Simulation summary

| crystal | system | theory | remark | In 3d5/2 binding energy shift relative to the substrate peak [eV] |
|---|---|---|---|---|
| bare bixbyite In2O3(111) | surface In atom (bonded to 5 O, and to N of the adsorbate; 1.0 Å below the adsorbate-free surface's top heavy atom; one of 2 alike) beside intact adsorbed SiMe2(NMe2)2, coverage 0.56 per nm² | HSE06 ΔSCF on r²SCAN+rVV10 geometries | its lab check passed, but had no case like this | 0.11 |